DFT results

Al₆PAs₅ (#146)
functional: HSE06
mass per unit volume: 3.500 g/cc
mean NN distance: 2.422 angstrom
lattice parameter along the a axis: 6.893 angstrom
lattice parameter c: 19.63 angstrom
⟨d⟩ from the Al site to its 4 NNs: 2.443 angstrom

Ni₂CoAuSe₈ (#12)
functional: r²SCAN
mass per unit volume: 7.117 g/cc
mean NN distance: 2.398 angstrom
lattice parameter along the a axis: 10.31 angstrom
b-axis length: 7.263 angstrom
lattice parameter c: 8.084 angstrom
β (conventional cell): 129.2 °